DFT results

Task: estimate the HSE06 on r2SCAN geometries result for a Zn atom (neighbours O at 1.89, 1.90 and 1.92 Å; nearest metal Zn at 2.89 Å; 2.37 Å from the defect) at interstitial H (charge 0; as H on metal; nearest metals Zn at 1.8 Å, Zn at 2.4 Å, Ga at 2.4 Å, In at 2.5 Å and In at 2.9 Å) in am-InGaZnO4 (remark: a learned potential made the glass; this form is never the stable one in HSE06).
Answer: s-channel spin population in the atom's projector augmented-wave sphere -0.004 electrons, p-orbital spin population in the atom's PAW sphere -0.003 electrons and d-orbital spin population in the atom's PAW sphere 0.006 electrons